Computed values

Formula	Case	Theory	Remark	Initial-state chemical shift of the O 1s binding energy from its mean in the defect-free film [eV]	Initial-state O 1s core-level shift (CLS) from the same atom's binding energy in the pristine structure [eV]
amorphous In-Zn oxide (In:Zn = 1:3)	O atom (bonded to 1 In and 2 Zn; 2.65 Å from the defect) at an O vacancy holding two H (charge 0; as two H on metals; the missing O was bonded to 1 In and 3 Zn; nearest metals Zn at 2.1 Å, Zn at 2.1 Å, Zn at 2.3 Å, In at 2.3 Å and Zn at 3.2 Å)	DFT (r2SCAN)	not checked against measurements; a learned potential made the glass; with the core hole its sign may differ	-0.76	-0.27